Task: estimate the PBEsol on HSE06 geometries result for the Si-Lu pair (Si_{Hf}–Lu_{Hf}) in monoclinic HfO2 [#14] (charge 0, spin 1/2, about C1 symmetry, nucleus: Lu with 7 O at 2.13 to 2.85 Å, part of the defect, 4.64 Å from the atom with the most spin) (remark: a lower, rearranged state exists; the isotropic part lacks core polarization).
Answer: isotropic ¹⁷⁵Lu hyperfine coupling a 11.7 MHz and anisotropic ¹⁷⁵Lu hyperfine constant b (A∥ = a + 2b) 3.75 MHz